First-principles data

At the r²SCAN level, Mg6RhAg5 (space group Immm) shows a NN Mg–Rh separation of 2.72 angstrom and a NN Mg–Ag separation of 2.79 angstrom.

According to r²SCAN, Ni3Zn2Ga (space group P-3m1, No. 164) has a NN Ni–Ga separation of 2.46 angstrom and a NN Ni–Zn separation of 2.46 angstrom.

According to r²SCAN, Mg2Rh3Sb (space group P-3m1) has a NN Mg–Rh separation of 2.67 angstrom and a NN Rh–Sb separation of 2.69 angstrom.

At the r²SCAN level, FeCo4Ga5 (space group P4/mmm) shows a NN Co–Ga separation of 2.47 angstrom and a NN Fe–Ga separation of 2.57 angstrom.

According to r²SCAN, ZrIr (space group Pnma, No. 62) has a NN Zr–Ir separation of 2.64 angstrom.

At the r²SCAN level, Yb3Os2O10 (space group C2/m) shows a NN Os–O separation of 1.88 angstrom and a NN Yb–O separation of 2.26 angstrom.

According to r²SCAN, MgNbRu2 (space group P4/mmm, No. 123) has a NN Mg–Ru separation of 2.70 angstrom and a NN Nb–Ru separation of 2.70 angstrom.

According to r2SCAN+rVV10, I2BrCl (space group Cmc21, No. 36) has a NN I–Cl separation of 2.41 angstrom and a NN I–Br separation of 2.74 angstrom.

According to r²SCAN, La2Zn5Si (space group Cmcm, No. 63) has a NN Zn–Si separation of 2.47 angstrom, a nearest-neighbour Zn–Zn distance of 2.52 angstrom and a NN La–Zn separation of 3.12 angstrom.

According to r²SCAN, Mg2Fe3Ge4 (space group Fmmm, No. 69) has a NN Fe–Ge separation of 2.44 angstrom and a nearest-neighbour Mg–Mg distance of 2.92 angstrom.

According to r²SCAN, Ti4RuZn3 (space group P4/mmm) has a NN Ti–Ru separation of 2.66 angstrom and a NN Ti–Zn separation of 2.70 angstrom.

According to r²SCAN, Fe3IrPt4 (space group Pmma, No. 51) has a NN Fe–Pt separation of 2.65 angstrom, a NN Fe–Ir separation of 2.69 angstrom and a nearest-neighbour Pt–Pt distance of 2.69 angstrom.

According to r²SCAN, La2Ni3RhSi4 (space group P-4m2, No. 115) has a NN Ni–Si separation of 2.36 angstrom, a NN Rh–Si separation of 2.40 angstrom and a NN La–Ni separation of 3.12 angstrom.

At the r²SCAN level, Hf2Nb3Si4 (space group P21/c) shows a nearest-neighbour Si–Si distance of 2.41 angstrom, a NN Nb–Si separation of 2.54 angstrom and a NN Hf–Si separation of 2.72 angstrom.

According to r²SCAN, MgTi2W (space group P4/mmm, No. 123) has a NN Ti–W separation of 2.70 angstrom and a NN Mg–Ti separation of 3.01 angstrom.

At the r2SCAN+rVV10 level, C7H10F6O4 (space group C2/c) shows a NN H–O separation of 0.98 angstrom, a NN C–H separation of 1.09 angstrom, a NN C–F separation of 1.34 angstrom and a NN C–O separation of 1.39 angstrom.